r²SCAN run on orthorhombic AlRh5Ti2 [Pbam] finished: bulk modulus = 231 GPa
r²SCAN+rVV10 run on rhombohedral Ba2SbI [R-3m] finished: bulk modulus = 24 GPa
r²SCAN run on MnP-type RhSb finished: bulk modulus = 147 GPa
r²SCAN+rVV10 run on rhombohedral BiBa2Cl [R-3m] finished: bulk modulus = 22 GPa
r²SCAN run on SrAg2Sn2 [I4/mmm] finished: bulk modulus = 58 GPa